Computed values

Within r2SCAN+rVV10, tetragonal C₂₀H₂₀AgF₆N₄P (space group I4̄, No. 82) is found to have an average partial charge on silver by Bader partitioning of 0.61 e, an average partial charge on carbon by Bader partitioning of 0.19 e, an average partial charge on phosphorus by Bader partitioning of 4.00 e, an average partial charge on nitrogen by Bader partitioning of -1.31 e, an average partial charge on hydrogen by Bader partitioning of 0.09 e and an average partial charge on fluorine by Bader partitioning of -0.83 e.

Within r2SCAN+rVV10, LaAlBi2 (space group P6/mmm) is found to have an average partial charge on lanthanum by Bader partitioning of 1.48 e, an average partial charge on aluminum by Bader partitioning of 0.29 e and an average partial charge on bismuth by Bader partitioning of -0.88 e.

Within r²SCAN, ZnTi6N4 (space group Cmcm) is found to have an average partial charge on zinc by Bader partitioning of -1.61 e, an average partial charge on titanium by Bader partitioning of 1.51 e and an average partial charge on nitrogen by Bader partitioning of -1.87 e.

Within r2SCAN+rVV10, rhombohedral HgGa₂I₂ (mercury gallium iodide) (space group R3̄m, No. 166) is found to have an average partial charge on mercury by Bader partitioning of -0.17 e, an average partial charge on gallium by Bader partitioning of 0.53 e and an average partial charge on iodine by Bader partitioning of -0.44 e.

rhombohedral Ba-Rh-Ga compound Ba₂RhGa (space group R3m, No. 160) was studied in r2SCAN+rVV10, where its average partial charge on barium by Bader partitioning equals 0.78 e, its average partial charge on rhodium by Bader partitioning equals -1.31 e and its average partial charge on gallium by Bader partitioning equals -0.25 e.

Within r2SCAN+rVV10, monoclinic MnN₄H₈Cl₂ (dichlorobis(hydrazine)manganese(II)) (space group C2/m, No. 12) is found to have an average partial charge on manganese by Bader partitioning of 1.45 e, an average partial charge on nitrogen by Bader partitioning of -0.82 e, an average partial charge on hydrogen by Bader partitioning of 0.42 e and an average partial charge on chlorine by Bader partitioning of -0.77 e.

Within r2SCAN+rVV10, orthorhombic Ba₃YSe₄ (barium yttrium selenide) (space group Cmmm, No. 65) is found to have an average partial charge on barium by Bader partitioning of 1.34 e, an average partial charge on yttrium by Bader partitioning of 1.90 e and an average partial charge on selenium by Bader partitioning of -1.48 e.

Within r2SCAN+rVV10, Tl2In2Se3 (space group C2/m) is found to have an average partial charge on thallium by Bader partitioning of 0.57 e, an average partial charge on indium by Bader partitioning of 0.78 e and an average partial charge on selenium by Bader partitioning of -0.90 e.

Within r2SCAN+rVV10, monoclinic K₂Nb₃Br₉ (potassium niobium bromide) (space group C2/m, No. 12) is found to have an average partial charge on potassium by Bader partitioning of 0.85 e, an average partial charge on niobium by Bader partitioning of 1.24 e and an average partial charge on bromine by Bader partitioning of -0.60 e.

LaAuGe3 (space group Cmcm) was studied in r²SCAN, where its average partial charge on lanthanum by Bader partitioning equals 1.61 e, its average partial charge on gold by Bader partitioning equals -0.95 e and its average partial charge on germanium by Bader partitioning equals -0.22 e.

Within r²SCAN, monoclinic Fe-Ir compound FeIr (space group C2/m, No. 12) is found to have an average partial charge on iron by Bader partitioning of 0.66 e and an average partial charge on iridium by Bader partitioning of -0.66 e.

tetragonal Sc-V-Pt compound ScVPt₆ (space group P4/mmm, No. 123) was studied in r²SCAN, where its average partial charge on scandium by Bader partitioning equals 1.72 e, its average partial charge on vanadium by Bader partitioning equals 1.44 e and its average partial charge on platinum by Bader partitioning equals -0.53 e.

monoclinic C₇H₂NBr₂Cl (space group P2₁/m, No. 11) was studied in r2SCAN+rVV10, where its average partial charge on carbon by Bader partitioning equals 0.17 e, its average partial charge on hydrogen by Bader partitioning equals 0.10 e, its average partial charge on nitrogen by Bader partitioning equals -1.26 e, its average partial charge on bromine by Bader partitioning equals 0.03 e and its average partial charge on chlorine by Bader partitioning equals -0.21 e.

cubic Sc-Mg-Pd compound ScMg₂Pd (space group F4̄3m, No. 216) was studied in r²SCAN, where its average partial charge on scandium by Bader partitioning equals 1.36 e, its average partial charge on magnesium by Bader partitioning equals 1.21 e and its average partial charge on palladium by Bader partitioning equals -3.77 e.

Within r2SCAN+U+rVV10, Rb2Cu2NiCl6 (space group P-1) is found to have an average partial charge on rubidium by Bader partitioning of 0.87 e, an average partial charge on copper by Bader partitioning of 0.57 e, an average partial charge on nickel by Bader partitioning of 1.16 e and an average partial charge on chlorine by Bader partitioning of -0.67 e.

monoclinic Ca₂NiVO₆ (calcium nickel vanadium oxide) (space group P2₁/m, No. 11) was studied in r2SCAN+U, where its average partial charge on calcium by Bader partitioning equals 1.61 e, its average partial charge on nickel by Bader partitioning equals 1.46 e, its average partial charge on vanadium by Bader partitioning equals 2.37 e and its average partial charge on oxygen by Bader partitioning equals -1.17 e.